DFT results

[DFT-r2SCAN] Nb4Mo3Rh (Pmmm): mean Bader charge (Nb) = 0.75 e, mean Bader charge (Mo) = -0.56 e, mean Bader charge (Rh) = -1.33 e
[DFT-r2SCAN] orthorhombic TaNi2Pt5 (Pbam): mean Bader charge (Ta) = 1.79 e, mean Bader charge (Ni) = 0.27 e, mean Bader charge (Pt) = -0.47 e
[DFT-r2SCAN] hexagonal BaRh2In (P63/mmc): mean Bader charge (Ba) = 1.25 e, mean Bader charge (Rh) = -0.74 e, mean Bader charge (In) = 0.23 e
[DFT-r2SCAN] monoclinic La2Mn2C3 (C2/m): mean Bader charge (La) = 1.49 e, mean Bader charge (Mn) = 0.83 e, mean Bader charge (C) = -1.55 e